Computed values

At the r2SCAN molecular dynamics level, the recoil ejection of Hf from the surface of rearranged form of bare monoclinic HfO2(001) (kick along the outward normal to the Hf atom, which has 5 Hf-O bonds to the surface and lies 0.92 Å below the highest atom, 1.06 nm² cell at 0 K, one trajectory after a recoil of 15.09 eV) (remark: may be off, as the trajectory didn't conserve energy well) shows a surface-normal KE of Hf (t = 136.87 fs) of 2.22 eV, a surface-normal KE of Hf (t = 174.1 fs) of 1.39 eV and a surface-normal KE of Hf (t = 217.67 fs) of 1.11 eV.